First-principles data

crystal, space group, functional, remark, enthalpy of mixing ΔH_mix from the R-3m end members CaPbS2 and BaPbS2 [meV per atom]
Ba2CaPb3S6, C2/m, DFT-LDA, doubtful: it includes the strain energy of another functional's geometry, 12.24